Computed values

| Compound | Space group | System | Method | Computed lowest direct bandgap [eV] | expt. |
|---|---|---|---|---|---|
| Ga2Se2Te | I41md | (001) plane strained biaxially by -1.5% | GW (G0W0 from HSE06) | 3.134 | - |
| CdMg3O4 | Pmm2 | - | GGA-PBEsol | 1.754 | - |
| C12H28NiP2Se4 | P21/c | under 4.5 GPa pressure | HSE | 3.025 | - |
| Zn3Hg2S4Te | Imm2 | +1.6% biaxial strain in the (001) plane | HSE | 0.930 | - |
| MoOCl4 | I4 | - | HSE | 2.329 | - |
| Kr | Fm-3m | under 6 GPa pressure | M08-SO | 10.73 | Kr (solid, Fm-3m) at ambient pressure: band gap 11.6 eV (single crystal) |
| ordered GeS0.25Te0.75 | R3m | (0001) plane strained biaxially by +1%, remaining dimensions unchanged | HSE | 0.471 | - |
| Ga6AlN3As4 | Imm2 | - | HSE | 0.457 | - |
| MgBe4SSe4 | R3m | +3% biaxial strain in the (10-10) plane, other dimensions held | GGA-PBEsol | 2.267 | - |
| Br | P21/c | - | HSE06+D3(BJ) | 2.314 | - |
| rocksalt GaN | - | - | DD-RSH-CAM | 4.313 | GaN (2H, P63mc): band gap 3.4 eV |
| Ga2TeSe4 | I4/m | - | CAM-B3LYP | 5.057 | - |
| GaSCl | Amm2 | - | HSEsol | 4.167 | - |
| zinc-blende InP | F-43m | +6.75% shear strain between [001] and [110] | r²SCAN | 0.747 | unstrained InP (zinc blende, F-43m): band gap 1.34 eV (300 K) |
| Cs2SeS2 | Cmc21 | -1% uniaxial strain along [001] | GGA-PBEsol | 1.109 | - |
| Si2H2Cl4 | P21/c | - | HSE | 5.784 | - |